crystal; space group; functional; E_form [eV atom⁻¹]; lab value
triclinic TcSn15Zr8O47F; P1, triclinic; r²SCAN; -2.4; -
orthorhombic PbO; Pnma, orthorhombic; r2SCAN+rVV10; -1.2; PbO (phase not stated): formation enthalpy -219 kJ/mol, or -1.135 eV/atom (298 K)